{"formula": "cubic Y3LuN4", "sg": "Pm-3m", "xc": "MS2", "remark": "doubtful: it includes the strain energy of another functional's geometry", "energy of mixing from YN and LuN in the Fm-3m structure [meV/atom]": 16.42}